vitreous In₂O₃, reaction In-O + NH3 → In-NH2 + H-O of one molecule with one In-O bond, at one 2.1 Å bond picked for a low transition state, with the attacked In bonded to 5 O, and the leaving O to 4 In at angles of 109°, 122° and 123° to the bond, with the molecule beside it, before it reacts
functional: r²SCAN+rVV10
remark: a learned potential made the glass; other bonds change too
interatomic distance from the attacked In center to the leaving-group O: 2.21 Å
In–N_mol distance at the attacked In: 2.86 Å
d(N_molecule–H_transferred): 1.04 Å
O···H distance (leaving atom to transferred atom): 1.54 Å